With PBEsol+DMFT, we obtain for Ti3TaN (Pm-3m, #221) a long-time d-shell moment in the paramagnet (maximum over sites) of 0.074 μ_B, a maximum equal-time d-shell moment of 1.563 μ_B and a quasiparticle mass enhancement of 1.127.
Calculations on MoFeIr2 (I-4m2, #119) with PBEsol+DMFT yield a long-time d-shell moment in the paramagnet (maximum over sites) of 0.607 μ_B, a maximum equal-time d-shell moment of 1.960 μ_B and a quasiparticle mass enhancement of 1.369.
With PBEsol+DMFT, we obtain for ZrVGe (P4/nmm, #129) a long-time d-shell moment in the paramagnet (maximum over sites) of 0.166 μ_B, a maximum equal-time d-shell moment of 1.858 μ_B and a quasiparticle mass enhancement of 1.207.
Calculations on TaNbMoP3 (R3, #146) with PBEsol+DMFT yield a long-time d-shell moment in the paramagnet (maximum over sites) of 0.079 μ_B, a maximum equal-time d-shell moment of 1.740 μ_B and a quasiparticle mass enhancement of 1.065.